DFT results

crystal  symmetry  case  theory  remark  result  measured
Ga$_{2}$Y$_{4}$O  #11  -  r²SCAN  -  shear modulus 31 GPa; Young's modulus 79 GPa  -
Sc$_{2}$CaSe$_{4}$(110) surface  #10  -  r²SCAN  -  surface energy 0.57 J/m²  -
TiMoB2  Amm2  (111) surface, slab: large  BEEF-vdW, on RPBE's structures  -  adsorption energy of Cl by BEEF-vdW -1.48 eV  -
Co$_{4}$B$_{3}$  #15  -  r²SCAN  -  bulk modulus 261 GPa  -
Al$_{2}$Pt$_{2}$La  #129  -  r²SCAN  -  density 9.93 g/cm³; energy above competing phases 13 meV/atom; cohesive energy 5.69 eV/atom; states at Fermi level 0.73 per eV per atom  -
Zn$_{7}$CdMg$_{40}$N$_{32}$  #44  -  r2SCANh  -  net moment 0.00 μB per atom  -
In$_{2}$ScS$_{4}$  #12  -  r2SCAN+rVV10  -  energy of formation -1.21 eV per atom  -
AgBi2F12  P-1  -  r2SCAN+D4  -  net moment 0.00 μB per atom  -
MnCs$_{2}$Te$_{2}$  #72  -  r2SCAN+rVV10  -  energy of formation -1.12 eV per atom  -
Ag2CdGeTe3Se  P1  -  r2SCAN+rVV10  -  net moment 0.00 μB per atom  -
Ga$_{2}$CuAgO$_{4}$  #187  -  r2SCAN, without spin-orbit coupling, over all directions  -  mean electron mass 0.49 electron masses  -
AlB2-type titanium diboride  #191  -  r²SCAN  -  bulk modulus 261 GPa  bulk modulus = 237 GPa
Pd6InBi  P4/mmm  (113) surface  r²SCAN  -  work function 4.53 eV  -
TaGa$_{11}$La$_{6}$O$_{28}$  #5  -  r2SCAN+rVV10  -  shear modulus 43 GPa; Young's modulus 116 GPa  -
Ti9In3O2  C2/m  -  r²SCAN  -  largest atomic moment 0.71 μB; magnetisation 0.00 T; size of the spin polarisation at Fermi level 0.00 %  -
Y$_{2}$PbTe$_{4}$  #10  -  r2SCAN+rVV10  -  energy of formation -1.31 eV per atom  -
IrNbGe  #62  neutral Nb vacancy  r²SCAN  -  change of the net moment by a vacancy 0.00 μB  -
CuAg$_{2}$AsSe$_{4}$  #121  -  r²SCAN  -  calculated band gap 0.00 eV  -
Al₂BiAs  I4̄2d  Se-on-Bi substitution (SeBi)  a hydrogen-like model (on r2SCAN's band mass)  a hydrogen-like estimate  defect's donor level by HSE06, below the conduction-band bottom 0.01 eV; defect's deepest level by HSE06, from the nearer band edge 0.01 eV  -
Ir$_{2}$HfMg(110) surface  #225  -  PBEsol  -  work function 4.45 eV  -
InTeS  P21/c  -  HSE06  -  calculated least direct gap 1.15 eV; calculated band gap with spin-orbit coupling 1.11 eV  -
Sr4ZrSn5O16  Cm  -  r2SCANh  -  net moment 0.00 μB per atom  -
CdNaCsS$_{2}$(001) surface  #119  -  r²SCAN  -  surface energy 0.25 J/m²  -
chalcopyrite BeSiAs$_{2}$(110) surface  -  -  RPBE  -  adsorption energy of H by RPBE -0.20 eV  -